Computed values

Q: What does HSE06 on r2SCAN+rVV10 geometries give for tetragonal (P42/nmc) ZrO2 with Gd on 12.5% of the cation sites and compensating vacancies on 3.12% of the O sites (clamped to the polar phase's (001) plane at 0% biaxial strain, in its own lowest orientation, one quasi-random Zr28Gd4O62 cell) (remark: not checked against measurements; the tetragonal cell is distorted, and is tetragonal only on average; 4f levels left out)?
A: The calculated E_gap (counting any defect levels) is 5.47 eV.

Task: estimate the transition-state theory on r2SCAN+rVV10 result for tricarbonyl(trimethylenemethane)ruthenium adsorbed on a full inhibitor layer of bis(dimethylamino)dimethylsilane (bound by SiMe2(NMe2)2 + H* → SiC4H12N* + C2H7N; 2.0 per nm²), less one molecule per cell, on β-Si3N4(0001) with 6.0 OH and 6.0 NH per nm² (1.50 nm² cell) (remark: not checked against measurements; the slab has a lower form; with estimated vibrations).
Answer: Arrhenius activation energy for molecular desorption (250 °C) 0.58 eV, log10 of the desorption prefactor of the molecularly adsorbed species in s⁻¹ at 250 °C 17.6, 150 °C rate constant for desorption as the intact molecule, as log10(k/s⁻¹) 10.6, 250 °C rate constant for desorption as the intact molecule, as log10(k/s⁻¹) 11.9 and 350 °C rate constant for desorption as the intact molecule, as log10(k/s⁻¹) 12.8

Task: estimate the r2SCAN+rVV10 result for an unsupported (110) nanosheet comprising 4 cationic layers of orthorhombic Pbcn-HfO2 (indexed in a 4.9 × 5.7 × 5.2 Å basis, double-sided H2O adsorption, 2 per side per 39 Å² cell) (remark: this method missed its lab check).
Answer: surface energy (mean of both faces, relative to the crystal and free H2O at 0 K) 0.07 J/m² and adsorption energy per H2O relative to the bare film (negative if favorable) -2.133 eV

Q: What does harmonic transition-state theory on optB88-vdW//rev-vdW-DF2 give for the reaction SiHCl2* → SiCl2* + H* on Si-terminated C54-TiSi2(111) (remark: the same calculation in rev-vdW-DF2 missed its lab check on barriers)?
A: The log10(k_1/s⁻¹), forward step, T = 200 °C is 9.8, the log10(k_1/s⁻¹), forward step, T = 300 °C is 10.4, the log10(k_1/s⁻¹), forward step, T = 400 °C is 10.8 and the log10 of the reverse rate constant in s⁻¹ at 300 °C, per site at unit coverages is 9.7.